PET-MAD-S 1.6 (machine-learned potential) run on BiGe₂SbSe₅ [#8] finished: volume = 28 Å³ per atom
OFR2 run on Ge₄IrRh [#141] finished: density of states within about 0.4 eV of the Fermi level = 0.419 states/eV per atom